When N1 Ti1 Zn1 Zr1 (Cmcm, orthorhombic) is calculated with r2SCAN, the ρ_calc is 6.51 g/cm^3, the formation energy with respect to competing phases is -18 meV/atom, the cohesive energy E_c is 5.37 eV per atom and the D(E_F) is 0.50 per eV per atom. When Al1 In1 Se2 (I4/mcm, tetragonal) is calculated with r2SCAN+rVV10, the ρ_calc is 4.91 g/cm^3, the formation energy with respect to competing phases is 50 meV/atom and the cohesive energy E_c is 3.73 eV per atom. When the (10-13) Pt1 S1 Se1 surface (P3m1, trigonal) is calculated with r2SCAN+rVV10 (remark: may be polar), the surface energy is 0.77 J/m2. When Se3 Ta1 Tl1 (Pnma, orthorhombic) is calculated with HSE06 with spin-orbit coupling where it matters, averaged at 300 K, over all directions, the average hole effective mass (HSE06) is 1.32 m_e. We ran r2SCAN on the (100) rock-salt ThC surface and found that its surface energy is 0.88 J/m2. We ran HSE06 on DyBiSe3 (Pnma) (remark: 4f levels left out) and found that its computed minimum vertical gap between the valence and conduction bands is 1.80 eV. When Ca2Rh3Zn (R-3m) is calculated with r2SCAN, the magnetization M is 0.00 Bohr magnetons per atom. When As2 O12 Se1 Ta1 Y1 (Cc, monoclinic) is calculated with r2SCAN, the ρ_calc is 4.00 g/cm^3, the formation energy with respect to competing phases is 51 meV/atom and the cohesive energy E_c is 5.12 eV per atom.